zinc-blende GaAs (F-43m), As on Ga's site next to C on As's site, charge -1, C3v symmetry / PBEsol at r2SCAN's lattice (remark: the cell may be too small) / ⟨d(C–Ga)⟩ (defect C, 3 neighbors, 64-site cell, 1 k-point) 2.052 Å